First-principles data

gas-phase reaction of Ru(CO)4 with Si2H6 giving the oxidative-addition product Ru(SiH3)2(CO)4 by CCSD(T)//ωB97X-D3(BJ) (remark: the same calculation in ωB97M-V missed its lab check on activation energies; its basis overbinds saddles with such heavy atoms, so the barrier is probably too low) -> ΔH‡(298 K) relative to separated reactants on the singlet surface -12.4 kJ/mol
gas-phase reaction S(NEt2)2 → SH(NEt2) + EtN=CHMe by r²SCAN-D4//PBE0-D3(BJ) (remark: not checked against measurements) -> ΔH^‡(298 K), single step 169.4 kJ/mol
the gas-phase reaction SiBr3CH3 → SiBr2CH2 + HBr by ωB97M(2)//PBE0-D3(BJ) (remark: the same calculation in ωB97M-V missed its lab check on main-group barriers) -> ΔH‡_298 (single step) 334.6 kJ/mol
the gas-phase reaction Y(NEt2)3 → YH(NEt2)2 + EtN=CHMe by ωB97M-V//PBE0-D3(BJ) (remark: not checked against measurements; the saddle lies below the separated products) -> ΔH^‡(298 K), single step 90.4 kJ/mol, one-step activation free energy at 298 K and 1 bar 89 kJ/mol, one-step activation free energy at 500 K and 1 bar 87 kJ/mol, one-step activation free energy at 700 K and 1 bar 86 kJ/mol
metathesis reaction BCl3 + Si2H6 → BHCl2 + SiH3SiH2Cl in the gas phase by PBE0-D3(BJ)//ωB97X-D3(BJ) (remark: not checked against measurements) -> ΔH‡(298 K) relative to separated reactants on the singlet surface 82.5 kJ/mol
gas-phase reaction SiH3F → SiH2 + HF by ωB97M-V//PBE0-D3(BJ) (remark: not checked against measurements) -> ΔH^‡(298 K), single step 358.5 kJ/mol, one-step activation free energy at 298 K and 1 bar 354 kJ/mol, one-step activation free energy at 500 K and 1 bar 351 kJ/mol, one-step activation free energy at 700 K and 1 bar 347 kJ/mol
gas-phase reaction ZnMe(StBu) → ZnMe(SH) + Me2C=CH2 by ωB97M-V//PBE0-D3(BJ) (remark: not checked against measurements) -> ΔH^‡(298 K), single step 236.6 kJ/mol, one-step activation free energy at 298 K and 1 bar 230 kJ/mol, one-step activation free energy at 500 K and 1 bar 225 kJ/mol, one-step activation free energy at 700 K and 1 bar 222 kJ/mol
H + SnCl2 → HCl + SnCl (abstraction, gas phase) by r²SCAN-D4//ωB97X-D3(BJ) (remark: the same calculation in ωB97M-V missed its lab check on activation energies; the saddle lies below the separated products) -> enthalpic barrier at 298 K from infinitely separated reactants along the doublet reaction path -32.4 kJ/mol
gas-phase reaction Al(Me-amd)(CH3)2 → Al(CH3NC(CH2)NCH3)(CH3) + CH4, Me-amd: N,N'-dimethylacetamidinate by ωB97M(2)//PBE0-D3(BJ) (remark: the same calculation in ωB97M-V missed its lab check on main-group barriers) -> ΔH‡_298 (single step) 255.8 kJ/mol
the gas-phase protolysis ZrF4 + HCl → ZrClF3 + HF by CCSD(T)//ωB97X-D3(BJ) (remark: the same calculation in ωB97M-V missed its lab check on activation energies; the saddle lies below the separated products; its basis overbinds saddles with such heavy atoms, so the barrier is probably too low) -> ΔH‡(298 K) relative to separated reactants on the singlet surface 12.9 kJ/mol
gas-phase reaction PH2Ph → PH + C6H6 by CCSD(T)//PBE0-D3(BJ) (remark: not checked against measurements; a structure keeps a stray imaginary mode; a large T1 diagnostic; the products need a change of spin) -> ΔH^‡(298 K), single step 245.2 kJ/mol
formation of W(NH2NH)(OH)F4 from WOF4 and N2H4 via gas-phase addition by PW6B95-D3(BJ)//ωB97X-D3(BJ) (remark: not checked against measurements) -> ΔH‡(298 K) relative to separated reactants on the singlet surface 33.2 kJ/mol
gas-phase reaction SiH(CH3)3 → Si(CH3)2 + CH4 by r²SCAN-D4//PBE0-D3(BJ) (remark: the same calculation in ωB97M-V missed its lab check on main-group barriers) -> ΔH‡_298 (single step) 299.0 kJ/mol
gas-phase reaction La(OEt)3 + NH3 → La(NH2)(OEt)2 + EtOH by r²SCAN-D4//PBE0-D3(BJ) (remark: not checked against measurements; the saddle lies below the separated products; the reactants first form a complex; the barrier from the reactants' complex may be much higher) -> one-step activation enthalpy at 298 K relative to the separated reactants -3.9 kJ/mol
the gas-phase protolysis IrF6 + HCOOH → Ir(HCOO)F5 + HF by ωB97M-V//ωB97X-D3(BJ) (remark: this method missed its lab check on activation energies; strong spin-orbit coupling is left out) -> 298 K activation enthalpy along the spin-quartet route from the free reactants 114.2 kJ/mol
the gas-phase reaction cyclo[CH(SiI3)CHCHCHCH] → cyclo[CHCHCHCHCHI] + SiI2 by RPBE//PBE0-D3(BJ) (remark: the same calculation in ωB97M-V missed its lab check on main-group barriers) -> ΔH‡_298 (single step) 217.1 kJ/mol
gas-phase reaction MoO2(iPr-amd)2 + NH3 → MoO2(NH2)(iPr-amd) + HiPr-amd, iPr-amd: N,N'-diisopropylacetamidinato by PBE0-D3(BJ) (remark: not checked against measurements; the barrier from the reactants' complex may be much higher) -> one-step activation enthalpy at 298 K relative to the separated reactants 53.7 kJ/mol, ΔS^‡ of the elementary step at 298 K and 1 bar, vs. separated reactants -181 J/(mol K)
gas-phase reaction MoF6 + cyclo[CH2SiH2CH2SiH2] → Mo(CH2SiH2CH2SiH2F)F5, second reactant: a molecular model of a carbosilane ring of two Si; surface modeled: a low-k organosilicate by PBE0-D3(BJ)//ωB97X-D3(BJ) (remark: not checked against measurements) -> ΔH‡(298 K) relative to separated reactants on the singlet surface 125.8 kJ/mol
gas-phase reaction Sr(NMe2)2 → SrH(NMe2) + MeN=CH2 by PBE0-D3(BJ) (remark: not checked against measurements; the saddle lies below the separated products) -> ΔH^‡(298 K), single step 101.2 kJ/mol, entropy of activation at 298 K and 1 bar (one step) 4 J/(mol K)
the gas-phase reaction Nb(OMe)5 + NH3 → Nb(NH2)(OMe)4 + MeOH by CCSD(T)//PBE0-D3(BJ) (remark: not checked against measurements; the saddle lies below the separated products; the barrier from the reactants' complex may be much higher) -> one-step activation enthalpy at 298 K relative to the separated reactants 9.2 kJ/mol
gas-phase reaction Ti(vinyl)Cl3 → TiHCl3 + C2H2 by r²SCAN-D4//ωB97M-V (remark: not checked against measurements; the saddle lies below the separated products) -> ΔH^‡(298 K), single step 189.3 kJ/mol
gas-phase reaction SiF3CH3 → CH3F + SiF2 by rev-vdW-DF2//PBE0-D3(BJ) (remark: the same calculation in ωB97M-V missed its lab check on main-group barriers) -> ΔH‡_298 (single step) 450.0 kJ/mol
metathesis reaction MoO2F2 + SiH2Cl2 → MoO2ClF + SiH2ClF in the gas phase by ωB97M-V//ωB97X-D3(BJ) (remark: not checked against measurements) -> ΔH‡(298 K) relative to separated reactants on the singlet surface 45.2 kJ/mol
gas-phase reaction SiMe2(NMe2)2 + H2O → SiMe2(NMe2)(OH) + HNMe2 by r²SCAN-D4//PBE0-D3(BJ) (remark: not checked against measurements; the barrier from the reactants' complex may be much higher) -> one-step activation enthalpy at 298 K relative to the separated reactants 74.8 kJ/mol